| formula | symmetry | experimental value | theory | result |
|---|---|---|---|---|
| Ti3CdC2 | R-3m | - | DFT (r2SCAN) | D_calc 5.81 g/cm^3; energy above the lowest-energy combination of other phases 39 meV atom⁻¹; cohesion energy 5.81 eV per atom; N(E_F) 0.39 per eV per atom |
| La2Co2In | Cmmm | - | DFT (r2SCAN) | D_calc 7.05 g/cm^3; energy above the lowest-energy combination of other phases 61 meV atom⁻¹; cohesion energy 4.19 eV per atom; N(E_F) 0.47 per eV per atom |
| Mn2ZnSi3 | Amm2 | - | DFT (r2SCAN) | D_calc 6.26 g/cm^3; energy above the lowest-energy combination of other phases 120 meV atom⁻¹; cohesion energy 3.76 eV per atom |
| VGaSi2 | Immm | - | DFT (r2SCAN) | D_calc 5.38 g/cm^3; energy above the lowest-energy combination of other phases 391 meV atom⁻¹; cohesion energy 4.17 eV per atom; N(E_F) 0.50 per eV per atom |
| BaCo2GeO6 | Pbcm | - | r2SCAN+U | D_calc 5.42 g/cm^3; energy above the lowest-energy combination of other phases 13 meV atom⁻¹ |
| HfO2 | P-31m | HfO2 (phase not stated): density = 10 g/cm³ | r2SCAN+U | D_calc 9.44 g/cm^3 |
| Au3SeF | P-1 | - | r2SCAN+rVV10 | D_calc 12.05 g/cm^3; energy above the lowest-energy combination of other phases 43 meV atom⁻¹; cohesion energy 3.45 eV per atom; N(E_F) 0.14 per eV per atom |
| Mg3WP4 | P-3 | - | r2SCAN+rVV10 | D_calc 4.10 g/cm^3; energy above the lowest-energy combination of other phases 145 meV atom⁻¹; cohesion energy 4.02 eV per atom; N(E_F) 0.04 per eV per atom |
| Co3Ni3C | P-31m | - | DFT (r2SCAN) | D_calc 8.53 g/cm^3; energy above the lowest-energy combination of other phases 193 meV atom⁻¹; cohesion energy 4.94 eV per atom; N(E_F) 0.67 per eV per atom |
| BaZnO | Cmcm | - | DFT (r2SCAN) | D_calc 6.23 g/cm^3; energy above the lowest-energy combination of other phases 45 meV atom⁻¹; cohesion energy 3.94 eV per atom; N(E_F) 0.11 per eV per atom |
| FeSc2RuTe6 | P4/mmm | - | r2SCAN+rVV10 | D_calc 6.90 g/cm^3; energy above the lowest-energy combination of other phases 357 meV atom⁻¹; cohesion energy 4.02 eV per atom; N(E_F) 0.52 per eV per atom |
| Cs2Se | Fm-3m | Cs2Se (phase not stated): density = 4.39 g/cm³ (pycnometric), cohesive energy = 2.85 eV per atom (heats of formation) | DFT (r2SCAN) | D_calc 3.80 g/cm^3; energy above the lowest-energy combination of other phases -173 meV atom⁻¹; cohesion energy 2.58 eV per atom |